Computed values

We ran G₀W₀@r2SCAN (with r2SCAN's spin-orbit coupling added) on Ag2In2GeSe6 (space group Cc, no. 9) and found that its calculated G0W0+SOC direct band gap is 1.49 eV and its calculated difference between the direct and fundamental band gaps (G0W0+SOC) is 0.00 eV.
When AcAl3 (space group P63/mmc, no. 194) is calculated with r2SCAN, the density is 5.23 g/cm3, the decomposition energy ΔE_d (compound minus competing phases) is -16 meV atom⁻¹, the cohesive energy is 3.98 eV atom⁻¹ and the Fermi-level density of states is 0.36 per eV per atom.
When Fe30Pd23 (space group R-3, no. 148) is calculated with r2SCAN, the total magnetic moment per atom is 1.81 Bohr magnetons per atom.
When NaCu(SO4)F (space group C2/c, no. 15) is calculated with r2SCAN+U, the rigidity modulus is 27 GPa and the elastic modulus (E) is 70 GPa.